formula	space group	case	theory	remark	result
OH/H-terminated Si(100)-(2×1) (one of each per dimer, all OH on the same side of the dimer row)	-	F atom (bonded to Si of the surface; accepting an H bond from O; one of 2 alike) of reacted XeF2 (split into Xe (with no bond to the surface) and 2 × F (on Si)), areal coverage of 0.85 per square nanometer	r2SCAN+rVV10	other products may be lower	bond length F-Si (to the surface) 1.62 Å; hydrogen-bond length from H to its acceptor (accepted from O) 2.14 Å; height above the adsorbate-free surface's top heavy atom 0.0 Å
a-InGaZnO (In:Ga:Zn = 2:1:1)	-	In atom (with a share of the trapped electrons; neighbours O at 2.14, 2.18, 2.18 and 2.35 Å; nearest metal In at 2.80 Å; 4.04 Å from the defect) at interstitial H (charge -1; as a hydroxyl; nearest metals In at 2.6 Å, In at 2.7 Å, Zn at 2.8 Å, Ga at 2.8 Å and Zn at 3.2 Å)	r2SCAN ΔSCF	not checked against measurements; a learned potential made the glass; it may ionize in a larger cell; metals trap two of the electrons, and in HSE06 such forms are almost never as stable as charge +1; without the cell's charged background, about 0.2 eV higher per unit of positive charge	core-level In 3d binding-energy shift (relative to its element's mean in the defect-free film) -0.73 eV
gaseous i-C3F7OCH3⁺	-	doublet, cation of: heptafluoroisopropyl methyl ether	ωB97X-D3(BJ)	-	zero-point energy 2.173 eV
amorphous In-Ga-Zn oxide (In:Ga:Zn = 3:2:1)	-	In atom (neighbours O at 2.05, 2.07, 2.23 and 2.52 Å; nearest metal Ga at 2.96 Å; 2.4 Å from the defect) with the most spin in its sphere at an O vacancy holding one H (charge 0; as H on metal; the missing O was bonded to 2 In, 1 Ga and 1 Zn; nearest metals Ga at 1.9 Å, In at 2.4 Å, Zn at 2.5 Å, In at 2.6 Å and In at 3.6 Å)	HSE06 on r2SCAN geometries	not checked against measurements; a learned potential made the glass; it may ionize in a larger cell; this method's Ga and In couplings were 30 to 70% too small in two measured radicals; the isotropic part lacks core polarization; this form is never the stable one in HSE06	isotropic ¹¹⁵In hyperfine coupling 5352 MHz; principal ¹¹⁵In hyperfine value (smallest in size) 5245 MHz; principal ¹¹⁵In hyperfine value (middle in size) 5251 MHz; principal ¹¹⁵In hyperfine value (largest in size) 5561 MHz
hexagonal WC	P-6m2, No. 187	Cu interstitial	RPBE on r2SCAN geometries	not checked against measurements	solution energy (against bulk Cu) 6.44 eV
3C-SiC	F-43m, No. 216	Li interstitial, using elemental reference phases for the atomic chemical potentials	r2SCAN with HSE06 band edges	a lower state may be missing; not checked against measurements	formation energy with Fermi level in mid gap 0.69 eV; most stable charge with Fermi level in mid gap 1 e
H-covered diamond(001)-2×1	-	reaction CH3(g) + H* → CH4(g) (abstraction by a radical) at a surface C atom, 1.01 nm² surface cell	HSE06-D3(BJ)//r2SCAN+rVV10	not checked against measurements	adsorption energy before reaction (negative if bound) -0.13 eV; reaction energy (from the separated reactants to the separated products) -0.11 eV; reaction energy (from the separated reactants to the adsorbed products, before desorption) -0.26 eV; desorption energy of the gaseous product 0.15 eV
alpha-Al2O3	R-3c, No. 167	substitutional C impurity at the O site, charge +3, spin 1/2, about C1 symmetry, nucleus: Al with 5 O at 1.85 to 1.97 Å and 1 C at 2.18 Å, 2.18 Å from the atom with the most spin	DD-PBE0 on HSE06 geometries	-	quadrupole coupling eQVzz/h of ²⁷Al 5.25 MHz; net spin on the atom (in its Voronoi cell) 0.030 electrons